Calculated properties

Formula & Symmetry & Method & Remark & Energy of formation [eV per atom] \\
\hline
CuAuAg3 & C2/c & DFT-PBEsol & - & 0.01 \\
LaRuNiAs2 & P4/nmm & r2SCAN-L & doubtful: it includes the strain energy of another functional's geometry & -0.86 \\
In4PAsSb2 & Amm2 & DFT (LDA) & doubtful: it includes the strain energy of another functional's geometry & -0.11 \\
MgZn5STe3Se2 & Pm & SevenNet-l3i5+D3(BJ) (machine-learned potential) & - & -0.62 \\
MgZnIn & P-6m2 & r2SCAN+SOC & - & -0.03 \\
Al4PN3 & Pm-3m & RPA@r2SCAN & - & -0.64 \\
CsK3Ta3BiO12 & R-3m & DFT-PBEsol & - & -2.31 \\
Ta3Ga2N & P4132 & DFT-HSE06 & doubtful: it includes the strain energy of another functional's geometry & -0.63 \\
CdZn2HgSe3Te & Cm, #8 & DFT (LDA) & doubtful: it includes the strain energy of another functional's geometry & -0.42 \\
CaCoSi & P4/nmm, #129 & r2SCAN+rVV10 & - & -0.48 \\
Sn4Ge6SiC & Cm, #8 & DFT-PBEsol & - & 0.24 \\
ScHfCu & P4/nmm, #129 & DFT-PBEsol & - & -0.14 \\